DFT results

DFT-r2SCAN gives a neutral vacant Ba site (Va_Ba) (site 1 of 2) in Ba3 Cu2 O9 Ru1 (P-3m1) (30-site supercell) a mean outward shift of the defect site's first shell of neighbours of 0.032 Å and a largest shift of a host atom of 0.166 Å. DFT-r2SCAN predicts that a neutral Pd-on-W antisite (Pd_W) in Mg1 Pd6 W1 (P4/mmm) (32-site supercell) has a mean outward shift of the defect site's first shell of neighbours of 0.048 Å and a largest shift of a host atom of 0.058 Å. GW (G₀W₀@r2SCAN) gives a (110) slab of K2 Se5 (C2/m) (12.3 Å thin film) a calculated smallest direct gap of 2.740 eV. DFT (LDA) predicts that a neutral Se-on-I antisite (Se_I) in I1 Mo3 Se3 (R-3) (28-site supercell) has a density of states within about 0.4 eV of the Fermi level of 0.553 states/eV per atom. DFT-r2SCAN predicts that Pd at the Cu position (Pd_Cu) in Al3 Cu2 La1 (P6/mmm) (1/18 substitution) has a lattice constant a of 5.458 Å, a lattice constant c of 4.109 Å, a mean distance from the doped site to its 6 nearest neighbours of 2.607 Å and a change in volume per atom of 0.320 %. DFT-PBEsol predicts that the (100) surface of BaFeRhAs2 (I-4m2) (4.0 Å film) has a calculated band gap of 0.00 eV. DFT-PBEsol gives a (100) slab of Cs1 H3 Na2 (Immm) (8.2 Å thin film) a surface energy of 0.28 J/m². DFT-HSE06 predicts that Cd6 La1 Y1 (P4/mmm) has a volume of 24.2 Å³ per atom. rSCAN gives a (111) slab of L12 Ag3In (9.6 Å thin film) a work function of 4.53 eV. DFT (LDA) predicts that a (010) slab of Al3 Zn1 (C2/m) (7.0 Å thin film) has a work function of 4.13 eV. optB86b-vdW predicts that Ga substituting for Si (next to 5 Ni, 2 Pd and 2 Pt) in PtPd2Ni5Si4 (Pm) (1 in 8) (remark: doubtful: it includes the strain energy of another functional's geometry) has a substitution energy of 0.19 eV. MACE-MPA-0 (machine-learned potential) gives SrY2Ni4Ga2 (C2/m) a lowest optical phonon at the zone centre (negative if imaginary) of 79.98 cm⁻¹. r2SCAN-L gives a neutral vacant Al site (Va_Al) (next to 4 Al, 6 Cu and 2 Zr) in Al5 Cu7 Zr1 (Cm) (26-site supercell) a density of states within about 0.4 eV of the Fermi level of 0.404 states/eV per atom. HISS predicts that Au1 Ni1 Y1 (P21/c) has a density of states within about 0.4 eV of the Fermi level of 0.451 states/eV per atom. PBEsol+DMFT gives a neutral Nb-on-Sr antisite (Nb_Sr) (site 2 of 2) in Fe2 Nb1 O9 Sr3 (P-3m1) (45-site supercell) a largest lasting moment of a d shell in the paramagnet of 4.640 μB and a largest instantaneous moment of a d shell of 4.673 μB. DFT (LDA) predicts that a neutral vacant Ti site (Va_Ti) in Mn4 Mo1 Ti1 (F-43m) (24-site supercell) has a density of states within about 0.4 eV of the Fermi level of 1.393 states/eV per atom.